Simulation summary

RPBE-D3//r2SCAN+rVV10 gives O$_{3}$ on the hydroxylated (111) surface of cubic bixbyite Y$_{2}$O$_{3}$, 3.1 bridging OH nm⁻² (molecular adsorbate, areal density 0.52 nm⁻²) (remark: not checked against measurements; its spin isn't that in which it was relaxed; the gap nearly closes, so it's sensitive to the cell and method) an adsorption energy, defined as E(adsorbate/surface) − E(surface) − E(free adsorbate) of -0.96 eV.
ωB97M-V//r2SCAN+rVV10 gives the reaction O-H* + MoO2Cl2 → O-MoO2Cl* + HCl at a full inhibitor layer of (dimethylamino)trimethylsilane (bound by SiMe3(NMe2) + H* → SiC3H9* + C2H7N; 2.7 per nm²) on amorphous Al$_{2}$O$_{3}$ film surface with an areal OH density of 7.2/nm² (surface cell area 1.11 nm²) (remark: not checked against measurements; one patch of a glass that a learned potential made; the slab has a lower form) a TS energy relative to separated reactants of 0.23 eV, an activation energy from the adsorbed state of 0.93 eV, a ΔE$_{rxn}$ (separated reactants → adsorbed products) of 0.05 eV and a reaction energy from the separated reactants to the separated products of 0.00 eV.